{"compound": "amorphous InGaO_x (In/Ga = 1/5)", "system": "O atom (bonded to 1 In and 2 Ga; 3.13 Å from the defect) at interstitial H (charge -1; as a hydroxyl; nearest metals Ga at 2.5 Å, In at 2.7 Å, Ga at 2.7 Å, Ga at 2.9 Å and Ga at 2.9 Å)", "method": "HSE06 on r2SCAN geometries", "remark": "such values missed their lab check; a learned potential made the glass; metals trap two of the electrons, and in HSE06 such forms are almost never as stable as charge +1", "¹⁷O quadrupolar coupling constant C_Q [MHz]": 5.33}
{"compound": "amorphous multicomponent oxide with In, Ga and Zn cations in a mole ratio of 2:1:3", "system": "O atom (bonded to 2 In and 1 Ga at 1.89 to 2.13 Å), defect-free, quenched sample 4", "method": "LAK on r2SCAN geometries", "remark": "such values missed their lab check; a learned potential made the glass", "¹⁷O quadrupolar coupling constant C_Q [MHz]": -1.22}
{"compound": "amorphous GaZnO_x (Ga/Zn = 1/1)", "system": "O atom (bonded to 1 Ga and 3 Zn; 2.75 Å from the defect) at interstitial H (charge -1; as H on metal; nearest metals Zn at 1.7 Å, Zn at 1.7 Å, Ga at 2.6 Å, Ga at 3.0 Å and Zn at 3.4 Å)", "method": "r²SCAN", "remark": "such values missed their lab check; a learned potential made the glass; the structure isn't a minimum in HSE06; usually not the lowest form at this charge", "¹⁷O quadrupolar coupling constant C_Q [MHz]": -1.57, "electric field gradient asymmetry parameter": 0.74}
{"compound": "amorphous In-Ga-Zn oxide (In:Ga:Zn = 1:4:1)", "system": "O atom (bonded to 1 In, 2 Ga and 1 Zn; 3.30 Å from the defect) at an O vacancy with one H 3.1 Å away (charge -1; as H on metal; the missing O was bonded to 3 Ga; the metals nearest to the vacant site are Ga at 1.6 Å, Ga at 2.3 Å, Ga at 2.6 Å, Ga at 3.0 Å and Zn at 3.2 Å)", "method": "r²SCAN", "remark": "such values missed their lab check; a learned potential made the glass; it may ionize in a larger cell; metals trap two of the electrons, and in HSE06 such forms are almost never as stable as charge +1; includes a lasting rearrangement of the glass", "¹⁷O quadrupolar coupling constant C_Q [MHz]": 1.39, "electric field gradient asymmetry parameter": 0.66}
{"compound": "amorphous multicomponent oxide with In, Ga and Zn cations in a mole ratio of 1:3:2", "system": "O atom (bonded to 1 In and 3 Zn; 2.80 Å from the defect) at an O vacancy holding two H (charge 0; as two H on metals; the missing O was bonded to 1 Ga and 3 Zn; nearest metals Zn at 1.7 Å, Zn at 2.0 Å, Ga at 2.3 Å, Zn at 2.9 Å and Ga at 3.2 Å)", "method": "LAK on r2SCAN geometries", "remark": "such values missed their lab check; a learned potential made the glass", "¹⁷O quadrupolar coupling constant C_Q [MHz]": -2.87}
{"compound": "amorphous In-Ga oxide (In:Ga = 2:1)", "system": "O atom (bonded to 2 In and 1 Ga at 1.92 to 2.14 Å), defect-free, quenched sample 3", "method": "LAK on r2SCAN geometries", "remark": "such values missed their lab check; a learned potential made the glass", "¹⁷O quadrupolar coupling constant C_Q [MHz]": 3.30}
{"compound": "amorphous GaZnO_x (Ga/Zn = 5/1)", "system": "O atom (bonded to 3 Ga at 1.83 to 2.00 Å), defect-free, quenched sample 4", "method": "r2SCAN with semicore states", "remark": "such values missed their lab check; a learned potential made the glass; the sign means little, as η is near 1", "¹⁷O quadrupolar coupling constant C_Q [MHz]": 4.34}
{"compound": "amorphous multicomponent oxide with In, Ga and Zn cations in a mole ratio of 2:3:1", "system": "O atom (bonded to 1 In, 2 Ga and 1 Zn; 3.81 Å from the defect) at interstitial H (charge -1; as a hydroxyl; nearest metals Ga at 2.5 Å, In at 2.7 Å, In at 2.8 Å, In at 3.0 Å and Ga at 3.0 Å)", "method": "LAK on r2SCAN geometries", "remark": "such values missed their lab check; a learned potential made the glass; it may ionize in a larger cell; metals trap two of the electrons, and in HSE06 such forms are almost never as stable as charge +1", "¹⁷O quadrupolar coupling constant C_Q [MHz]": -1.68}
{"compound": "glassy Ga2O3", "system": "O atom (bonded to 3 Ga; 3.58 Å from the defect) at an O vacancy (charge +2; the missing O was bonded to 3 Ga; nearest metals Ga at 2.2 Å, Ga at 2.5 Å, Ga at 2.5 Å, Ga at 3.0 Å and Ga at 3.6 Å)", "method": "HSE06 on r2SCAN geometries", "remark": "such values missed their lab check; a learned potential made the glass", "¹⁷O quadrupolar coupling constant C_Q [MHz]": 4.66}
{"compound": "amorphous In-Zn oxide (In:Zn = 2:1)", "system": "O atom (bonded to 3 In and 1 Zn; 3.28 Å from the defect) at interstitial H (charge +1; as a hydroxyl; nearest metals Zn at 2.4 Å, In at 2.6 Å, In at 2.8 Å, In at 2.9 Å and In at 3.0 Å)", "method": "HSE06 on r2SCAN geometries", "remark": "such values missed their lab check; a learned potential made the glass; the structure isn't a minimum in HSE06", "¹⁷O quadrupolar coupling constant C_Q [MHz]": 3.49}
{"compound": "amorphous InGaO_x (In/Ga = 3/1)", "system": "O atom (bonded to 3 In and 1 Ga; to 2 In and 1 Ga without the defect; 3.21 Å from the defect) at an O vacancy with one H 3.7 Å away (charge -1; as H on metal; the missing O was bonded to 2 In and 1 Ga; the metals nearest to the vacant site are In at 2.0 Å, In at 2.0 Å, In at 3.4 Å, In at 3.4 Å and In at 3.5 Å)", "method": "LAK on r2SCAN geometries", "remark": "such values missed their lab check; a learned potential made the glass; metals trap two of the electrons, and in HSE06 such forms are almost never as stable as charge +1", "¹⁷O quadrupolar coupling constant C_Q [MHz]": -2.48}
{"compound": "amorphous GaZnO_x (Ga/Zn = 1/5)", "system": "O atom (bonded to 4 Zn at 1.93 to 2.11 Å), defect-free, quenched sample 4", "method": "r2SCAN with semicore states", "remark": "such values missed their lab check; a learned potential made the glass", "¹⁷O quadrupolar coupling constant C_Q [MHz]": -2.37}
{"compound": "amorphous multicomponent oxide with In, Ga and Zn cations in a mole ratio of 1:3:6", "system": "O atom (bonded to 2 Ga and 2 Zn; 3.09 Å from the defect) at interstitial H (charge -1; as H on metal; nearest metals Zn at 1.7 Å, Ga at 1.7 Å, Zn at 2.5 Å, Zn at 2.9 Å and Zn at 3.1 Å)", "method": "LAK on r2SCAN geometries", "remark": "such values missed their lab check; a learned potential made the glass; usually not the lowest form at this charge", "¹⁷O quadrupolar coupling constant C_Q [MHz]": -3.24}
{"compound": "amorphous GaZnO_x (Ga/Zn = 1/2)", "system": "O atom (bonded to 4 Zn at 1.90 to 2.04 Å), defect-free, quenched sample 4", "method": "LAK on r2SCAN geometries", "remark": "such values missed their lab check; a learned potential made the glass", "¹⁷O quadrupolar coupling constant C_Q [MHz]": 1.69}
{"compound": "amorphous InGaO_x (In/Ga = 1/1)", "system": "O atom (bonded to 2 In and 1 Ga at 1.85 to 2.09 Å), defect-free, quenched sample 8", "method": "r2SCAN with semicore states", "remark": "such values missed their lab check; a learned potential made the glass", "¹⁷O quadrupolar coupling constant C_Q [MHz]": 5.02}
{"compound": "amorphous multicomponent oxide with In, Ga and Zn cations in a mole ratio of 1:2:1", "system": "O atom (bonded to 2 Ga and 1 Zn; 2.79 Å from the defect) at interstitial H (charge +1; as a hydroxyl; nearest metals Zn at 2.4 Å, Ga at 2.5 Å, In at 2.7 Å, Zn at 2.8 Å and Zn at 2.9 Å)", "method": "HSE06 on r2SCAN geometries", "remark": "such values missed their lab check; a learned potential made the glass", "¹⁷O quadrupolar coupling constant C_Q [MHz]": 4.49}
{"compound": "amorphous InGaO_x (In/Ga = 1/2)", "system": "O atom (bonded to 1 In and 2 Ga; 2.75 Å from the defect) at an O vacancy holding two H (charge +2; as one H on metal and a hydroxyl; the missing O was bonded to 3 Ga; nearest metals Ga at 1.8 Å, Ga at 2.3 Å, Ga at 2.7 Å, Ga at 3.0 Å and Ga at 3.0 Å)", "method": "HSE06 on r2SCAN geometries", "remark": "such values missed their lab check; a learned potential made the glass", "¹⁷O quadrupolar coupling constant C_Q [MHz]": 5.53}
{"compound": "amorphous InZnO_x (In/Zn = 1/2)", "system": "O atom (bonded to 1 In and 3 Zn; 3.03 Å from the defect) at an O vacancy (charge +2; the missing O was bonded to 2 In and 2 Zn; nearest metals In at 2.4 Å, In at 2.4 Å, Zn at 2.5 Å, Zn at 2.5 Å and Zn at 2.8 Å)", "method": "LAK on r2SCAN geometries", "remark": "such values missed their lab check; a learned potential made the glass; includes a lasting rearrangement of the glass", "¹⁷O quadrupolar coupling constant C_Q [MHz]": 1.26}
{"compound": "amorphous multicomponent oxide with In, Ga and Zn cations in a mole ratio of 10:1:1", "system": "O atom (bonded to 3 In and 1 Ga; to 2 In and 1 Ga without the defect; 3.49 Å from the defect) at an O vacancy (charge +2; the missing O was bonded to 3 In and 1 Ga; nearest metals Ga at 2.0 Å, In at 2.3 Å, In at 2.4 Å, In at 2.9 Å and In at 3.5 Å)", "method": "r²SCAN", "remark": "such values missed their lab check; a learned potential made the glass; includes a lasting rearrangement of the glass", "¹⁷O quadrupolar coupling constant C_Q [MHz]": 3.18, "electric field gradient asymmetry parameter": 0.12}
{"compound": "amorphous multicomponent oxide with In, Ga and Zn cations in a mole ratio of 3:2:1", "system": "O atom (neighbours In at 2.01 Å (which has 5 O), In at 2.11 Å (5 O), In at 2.19 Å (5 O); 2.63 Å from the defect) at an O vacancy (charge +2; the missing O was bonded to 3 In and 1 Ga; nearest metals In at 2.3 Å, In at 2.4 Å, Ga at 2.4 Å, In at 2.5 Å and Ga at 3.7 Å)", "method": "LAK on r2SCAN geometries", "remark": "such values missed their lab check; a learned potential made the glass", "¹⁷O quadrupolar coupling constant C_Q [MHz]": -3.86, "electric field gradient asymmetry parameter": 0.80}
{"compound": "amorphous In-Zn oxide (In:Zn = 5:1)", "system": "O atom (bonded to 4 In at 2.11 to 2.35 Å), defect-free, quenched sample 3", "method": "LAK on r2SCAN geometries", "remark": "such values missed their lab check; a learned potential made the glass", "¹⁷O quadrupolar coupling constant C_Q [MHz]": 2.51}
{"compound": "amorphous multicomponent oxide with In, Ga and Zn cations in a mole ratio of 3:1:1", "system": "O atom (bonded to 2 In and 1 Zn; 2.92 Å from the defect) at an O vacancy (charge +2; the missing O was bonded to 4 In; nearest metals In at 2.2 Å, In at 2.4 Å, In at 2.5 Å, In at 2.8 Å and Zn at 3.3 Å)", "method": "LAK on r2SCAN geometries", "remark": "such values missed their lab check; a learned potential made the glass; includes a lasting rearrangement of the glass", "¹⁷O quadrupolar coupling constant C_Q [MHz]": 4.95}
{"compound": "amorphous InZnO_x (In/Zn = 1/1)", "system": "O atom (bonded to 4 In; 2.62 Å from the defect) at interstitial H (charge -1; as H on metal; nearest metals In at 1.9 Å, In at 2.0 Å, In at 2.6 Å, In at 3.2 Å and In at 3.5 Å)", "method": "LAK on r2SCAN geometries", "remark": "such values missed their lab check; a learned potential made the glass; usually not the lowest form at this charge", "¹⁷O quadrupolar coupling constant C_Q [MHz]": -2.32}
{"compound": "glassy InGaZnO4", "system": "O atom (bonded to 2 In, 1 Ga and 1 Zn; 3.65 Å from the defect) at an O vacancy holding one H (charge -1; as H on metal; the missing O was bonded to 1 In, 1 Ga and 1 Zn; nearest metals Ga at 1.7 Å, Zn at 1.7 Å, In at 2.4 Å, Ga at 2.6 Å and In at 2.9 Å)", "method": "HSE06 on r2SCAN geometries", "remark": "such values missed their lab check; a learned potential made the glass; it may ionize in a larger cell; metals trap two of the electrons, and in HSE06 such forms are almost never as stable as charge +1", "¹⁷O quadrupolar coupling constant C_Q [MHz]": 1.49}
{"compound": "amorphous In-Ga-Zn oxide (In:Ga:Zn = 1:1:2)", "system": "O atom (bonded to 3 In and 1 Zn; 3.16 Å from the defect) at an O vacancy (charge +2; the missing O was bonded to 2 In, 1 Ga and 1 Zn; nearest metals In at 2.3 Å, Zn at 2.5 Å, Ga at 2.8 Å, In at 2.8 Å and Ga at 3.0 Å)", "method": "HSE06 on r2SCAN geometries", "remark": "such values missed their lab check; a learned potential made the glass", "¹⁷O quadrupolar coupling constant C_Q [MHz]": -3.02}
{"compound": "amorphous GaZnO_x (Ga/Zn = 2/1)", "system": "O atom (bonded to 2 Ga and 1 Zn; 2.80 Å from the defect) at an O vacancy holding two H (charge +2; as one H on metal and a hydroxyl; the missing O was bonded to 2 Ga and 1 Zn; nearest metals Ga at 1.8 Å, Ga at 1.9 Å, Zn at 3.2 Å, Ga at 3.4 Å and Ga at 3.5 Å)", "method": "LAK on r2SCAN geometries", "remark": "such values missed their lab check; a learned potential made the glass", "¹⁷O quadrupolar coupling constant C_Q [MHz]": 3.69}
{"compound": "amorphous InZnO_x (In/Zn = 1/5)", "system": "O atom (bonded to 4 Zn; 2.62 Å from the defect) at interstitial H (charge -1; as H on metal; nearest metals Zn at 1.6 Å, Zn at 1.6 Å, Zn at 2.6 Å, Zn at 2.7 Å and Zn at 2.9 Å)", "method": "r²SCAN", "remark": "such values missed their lab check; a learned potential made the glass; the structure isn't a minimum in HSE06; usually not the lowest form at this charge; includes a lasting rearrangement of the glass", "¹⁷O quadrupolar coupling constant C_Q [MHz]": 2.62, "electric field gradient asymmetry parameter": 0.49}
{"compound": "amorphous In-Ga-Zn oxide (In:Ga:Zn = 3:1:2)", "system": "O atom (bonded to 3 In and 1 Ga; 3.00 Å from the defect) at an O vacancy with one H 2.8 Å away (charge -1; as H on metal; the missing O was bonded to 2 In, 1 Ga and 1 Zn; the metals nearest to the vacant site are In at 1.5 Å, In at 2.1 Å, Zn at 2.2 Å, Ga at 2.2 Å and Ga at 3.4 Å)", "method": "LAK on r2SCAN geometries", "remark": "such values missed their lab check; a learned potential made the glass; metals trap two of the electrons, and in HSE06 such forms are almost never as stable as charge +1; the sign means little, as η is near 1", "¹⁷O quadrupolar coupling constant C_Q [MHz]": -1.11}